Computed values

[HSE06 hybrid DFT] an O vacancy with added 2 H near the interface of SiO2 on the polar faces of 4H-SiC (model 3), 0.8 Å into the amorphous SiO2 from interface 1, the Si face, (0001), of 4H-SiC against SiO2 (remark: one site in one model; not checked against measurements): ΔE_pass (molecular H2 reference, E_F at 4H-SiC midgap, negative if exothermic) = -0.38 eV